Simulation summary

[BLYP] α-germanium(IV) nitride, neutral Vac_N (site 2 of 4), 28-atom host supercell (remark: doubtful): net spin moment of the cell = 0.484 μB, largest spin moment on one atom = 0.085 μB
[HSE06] Sr2HfSnO6 (I4/m), (100) surface, 11.5 Å film: ionization potential = 7.03 eV
[MACE-MPA-0 (machine-learned potential)] Bi₂In₂Ni₃ (C2/m, #12): volume = 19.8 Å³ per atom
[PBEsol] NiPtMn₂ (Cmmm, #65): net magnetic moment = 2.14 μB per atom
[PBE] ordered In₀.₈Ga₀.₂P₀.₆Sb₀.₄ (R3m, #160), (11-20)-oriented surface, 8.5 Å thick film: ionization potential = 4.73 eV
[PBE] SnCu₂Au (Ama2, #40): formation energy = -0.01 eV per atom
[PBEsol] MgZnSe2, (11-20) film, about 8 Å thick ({110} on the underlying cubic axes): lattice constant a = 7.074 Å, lattice constant b = 7.114 Å, mean distance to the nearest neighbour = 2.433 Å, height between the outermost atoms = 6.717 Å
[PBEsol+D3(BJ)] Ge2CO2 (I-4m2), sheet, 3 layers: electron affinity = 5.89 eV
[PBEsol] TiSiC₂ (P3m1, #156), N_C (site 3 of 6), 16.7% N-doped: theoretical widest gap near the Fermi level = 0.724 eV, theoretical gap between filled and empty levels = 0.000 eV
[PBE+D3(BJ)] Al₂MgSiO₆ (P-3m1, #164), neutral Mg_Si, 40-atom host supercell (remark: doubtful: the moment doesn't fit the electron count, so bands are partly filled on this k-mesh): net spin moment of the cell = 1.753 μB, largest spin moment on one atom = 0.160 μB
[PBEsol] sphalerite zinc telluride: longitudinal speed of sound in a polycrystal = 3.821 km/s, transverse speed of sound in a polycrystal = 2.053 km/s, elastic Debye temperature = 224.9 K [experiment: longitudinal speed of sound = 3.8 km/s (298 K), Debye temperature = 223 K]
[PBE] 1T-nickel ditelluride: lattice constant a = 3.886 Å, lattice constant c = 5.333 Å, density = 7.473 g/cm³, mean distance to the nearest neighbour = 2.598 Å, shortest distance between two atoms = 2.598 Å [experiment: a = 3.869, c = 5.308 Å (melonite, cadmium iodide type), density = 7.35 g/cm³ (melonite, specific gravity of mineral)]
[MACE-MPA-0 (machine-learned potential)] ordered Ba₀.₇₅Sr₀.₂₅SnO₃ (P-42m, #111): highest zone-centre vibration of the computed cell = 694.4 cm⁻¹
[HSE06@PBE] ordered Sn₀.₅Ge₀.₅Bi₂Te₄ (C2/m, #12), 2D sheet, 2 layers thick: theoretical smallest direct gap = 0.877 eV
[PBEsol] wurtzite cadmium selenide (P6₃mc, #186), neutral Vac_Cd, 36-atom host supercell (remark: doubtful): net spin moment of the cell = 0.486 μB, largest spin moment on one atom = 0.054 μB
[PET-OMAD-S (machine-learned potential)] W2MoSi6 (C222): formation energy = -0.45 eV per atom
[PBE0@PBE] In4AlP4Sb (I-4), (100) surface, 18.7 Å film: ionization potential = 5.25 eV
[PBEsol] LiSe (P6₃/mmc, #194): formation energy = -0.89 eV per atom
[r2SCAN] ordered Hf₀.₆Zr₀.₄N (C2/m, #12), Sn_Zr, 1 out of 6: density of states within about 0.4 eV of the Fermi level = 0.277 states/eV per atom
[r2SCAN] ordered Hf₀.₂₅Zr₀.₂₅Ti₀.₅N (I-4m2, #119), neutral Nᵢ, relative to the pure elements, supercell of 32 atoms: formation energy = 2.79 eV
[PET-OMat-S (machine-learned potential)] CuPtCo₂ (Pmmm, #47): lowest optical phonon at the zone centre (negative if imaginary) = 105.6 cm⁻¹
[PW91] Mn₂SbPSe₆, 2D sheet: largest spin moment on one atom = 3.678 μB
[PBEsol+D3(BJ)] Si₃As₃N (P6₃/m, #176), (0001)-oriented surface, 5.7 Å thick film: ionization potential = 5.30 eV
[WC] ordered InTe₀.₁₂₅Se₀.₁₂₅S₀.₇₅ (Cm, #8) (remark: doubtful: it includes the strain energy of another functional's geometry): formation energy = -0.48 eV per atom